PBEsol+U predicts that HfSiO4 (Cmmm) has a calculated bandgap of 1.93 eV. When HfSiO4 (amorphous) is measured, the band gap is 6.0 eV. GGA-PBE gives Ga3PSb2 (Imm2) (at the lattice parameters of Ga3AsSb2) a calculated bandgap of 0.00 eV. GFN1-xTB (tight binding) gives 19H-SiC ((11-20)-plane biaxial strain: +2.25%, cell clamped out of plane) a calculated bandgap of 2.22 eV. In the lab, unstrained SiC (phase not stated) shows a band gap of 2.3 eV (298 K, one of two polymorphs). r²SCAN gives Sr2TiRuO6 (P4/mmm) (+2.4% biaxial strain parallel to (001)) a calculated bandgap of 0.00 eV.